Computed values

According to GW (G0W0 from r2SCAN), Sn4Hg2Se2STe3 (Pm) has a calculated band gap of 0.86 eV.